Calculated properties

1. YGe$_2$SbTe$_5$ (P3m1): PBE computed width of the largest electronic gap close to E$_F$ 0.476 eV, computed E$_{gap}$ (HOMO-LUMO) 0.476 eV